First-principles data

## a-InGaZnO4 cooled at a rate of 3 × 10¹² K/s, O atom (bonded to 1 In, 2 Ga and 1 Zn; 2.81 Å from the defect) at an O vacancy (charge 0; the missing O was bonded to 3 In; nearest metals In at 1.9 Å, In at 2.0 Å, In at 2.1 Å, Zn at 2.9 Å and Ga at 3.4 Å)
HSE06 on r²SCAN geometries results
remark: such values missed their lab check; a learned potential made the glass
quadrupole coupling C_Q of ¹⁷O: 3.21 MHz